When hexagonal TaP in P-62m is calculated with r²SCAN, the atomic volume is 17.9 Å³/atom.